Computed values

Compound & Method & Remark & Reaction energy (each species adsorbed separately) [eV] \\
\hline
the reaction CH3OH* + F* → CH3O* + HF* on Ir(100) & rev-vdW-DF2 & not checked against measurements & -0.01 \\
CCCHO + O → CCCO + OH reaction with all species adsorbed on Rh(100) & optB88-vdW//rev-vdW-DF2 & not checked against measurements & 0.04 \\